Simulation summary

When Cd2Zn3Hg3S2Te6 (C2) is calculated with PBEsol+D3 (remark: doubtful: it includes the strain energy of another functional's geometry), the energy relative to the composition-weighted average of CdHg3STe3 and CdZn3STe3 in their Pmm2 forms is -1.824 meV/atom.